[RPBE] Mo self-diffusion in bulk bcc Mo (remark: the same calculation in r2SCAN missed its lab check): vacancy formation energy Ev^f (Mo) = 2.76 eV, formation energy of the Mo self-interstitial atom (SIA) = 7.41 eV